Ga3 N2 P1 (I-4m2); r2SCAN; unit-cell edge length a: 3.428 Å; lattice parameter c: 14.25 Å; mass per unit volume: 5.319 g/cm^3; mean distance to the closest neighbouring atom: 2.046 Å
Na5Ge2 (R-3m); PBEsol; elastic stiffness c33: 52.51 GPa; elastic stiffness c44: 5.80 GPa; VRH Poisson's ratio: 0.286; polycrystalline longitudinal sound velocity: 3.574 km s⁻¹; v$_{t}$ (polycrystal): 1.956 km s⁻¹; Debye temperature from elastic constants: 226.8 K